1. pristine AlN(10-10), surface Al atom (bonded to 3 N, and to C of the adsorbate; 0.2 Å above the adsorbate-free surface's top heavy atom) beside reacted SiMe4 (split into C3H9Si (on Al and N) and CH3 (on Al)), coverage 1.08 per nm²: HSE06 ΔSCF on r²SCAN+rVV10 geometries (remark: its lab check passed, but had no case like this; its calibration, in a metal, may not carry over; other products may be lower) Al 2p3/2 XPS peak position on a binding-energy scale zeroed at the adsorbate-free surface's vacuum level and calibrated with one measured line 77.74 eV
2. pristine NiAl(110), surface Al atom (bonded to 6 Ni and 4 Al, and to Zn of the adsorbate; level with the adsorbate-free surface's top heavy atom) beside reacted ZnMe2 (split into CH3Zn (on Al and Ni) and CH3 (on Al and Ni)), coverage 1.08 per nm²: RPBE ΔSCF on r²SCAN+rVV10 geometries (remark: its lab check passed, but had no case like this; its calibration, in a metal, may not carry over; other products may be lower) Al 2p3/2 core-level binding energy (CLBE, Fermi-level reference, aligned to one measured peak) 72.38 eV
3. amorphous Al2O3 with 7.2 F atoms/nm², surface Al atom (bonded to F and 2 O, and to Cl of the adsorbate; 1.0 Å below the adsorbate-free surface's top heavy atom) beside intact adsorbed TaCl5, coverage 0.90 per nm²: PBEsol ΔSCF on r²SCAN+rVV10 geometries (remark: its lab check passed, but had no case like this; one small patch, and a learned potential made the glass; the surface is metastable, as it has a lower form; its calibration, in a metal, may not carry over; a bond of the surface opens) Al 2p3/2 XPS peak position on a binding-energy scale zeroed at the adsorbate-free surface's vacuum level and calibrated with one measured line 80.62 eV
4. Ir(111), with a quarter layer of O in fcc hollows (2×2), Al atom (in C4H10AlO; bonded to O and C, and to O and Ir of the surface) of reacted AlMe2(OiPr) (split into C4H10AlO (on Ir and O) and CH3 (on O)), coverage 0.98 per nm²: r²SCAN ΔSCF on r²SCAN+rVV10 geometries (remark: its lab check passed, but had no case like this; its calibration, in a metal, may not carry over; other products may be lower) Al 2p3/2 core-level binding energy (CLBE, Fermi-level reference, aligned to one measured peak) 72.46 eV